Computed values

crystal, case, functional, remark, d_min(Hf–O) [Å], longest Hf–O bond length [Å], d_min(Hf–F) [Å], longest Hf–F bond length [Å], Hf(surface)-O(adsorbate) bond distance [Å]
amorphous HfO2 with 6.7 F per nm², "surface Hf atom (bonded to 3 O and 3 F, and to O of the adsorbate; 2.6 Å below the adsorbate-free surface's top heavy atom) beside intact adsorbed HCOOH, coverage 0.84 per nm²", r2SCAN+rVV10, "one small patch, and a learned potential made the glass; the surface is metastable, as it has a lower form; at best metastable, as a reacted form is lower; a bond of the surface opens", 1.98, 2.06, 2.01, 2.27, 2.64